Calculated properties

orthorhombic Hf2Mo intermetallic [No. 63], ε_[010] = +2%, uniaxial by GGA-PBEsol (remark: without LO-TO splitting) → highest zone-center phonon 180 cm-1